Crystal; Symmetry; Case; Functional; Remark; Result
NaSr6Ni3O12; No. 155; -; r²SCAN+U; -; V/N 13 Å3/atom
TaMoMn4Al2; No. 123; double counting: fixed, bands: pbesol, kelvin: 600; PBEsol+DMFT at 600 K with a fixed double counting, paramagnetic; -; "gap in the paramagnetic DMFT spectral function 0.0 eV; DMFT quasiparticle mass enhancement m*/m_b 1.74; DMFT electronic specific heat coefficient per formula unit 45.1 mJ/(mol K²); largest long-lived local moment along one axis in paramagnetic DMFT 0.70 μ_B; largest unscreened (instantaneous) local moment along one axis within DMFT 2.02 μ_B"
ZnFeAl2Te6; P1; -; r²SCAN+rVV10; -; V/N 30 Å3/atom
LiBaBiIrO6; Cm; -; HSE06; -; V/N 14 Å3/atom
VGaSi2; No. 5; -; r2SCAN; -; V/N 14 Å3/atom
NbRh2Pd (02-21); No. 166; -; r2SCAN; -; vacuum work function 4.7 eV
ZnMn2SiS5; No. 5; -; r²SCAN+rVV10; -; "largest site-resolved magnetic moment 4.11 μ_B; net magnetization 0.00 T; ferromagnetic stabilization energy relative to the lowest competing magnetic order -123 meV per magnetic atom"
CaYH4; No. 123; -; r2SCAN; the crystal is unstable; ΔE for H2 release 1.82 eV per molecule
Th2FeC2; No. 139; -; r2SCAN; -; magnetic moment per atom 0.0 μB/atom
KBa2SrCrTiRu2O12; Cmme; -; r²SCAN, by a search for non-collinear orders; -; net magnetic moment (non-collinear calculation) 1.80 μB per formula unit
Ti6MnGe; No. 81; -; r2SCAN; -; "density ρ 5.21 g/cc; energy relative to competing phases 77 meV/atom; crystal binding energy relative to isolated atoms 4.61 eV/atom; total density of states (TDOS) at E_F 0.80 per eV per atom"
Co3ZrO5; No. 7; -; r²SCAN+U+rVV10; -; magnetic moment per atom 0.0 μB/atom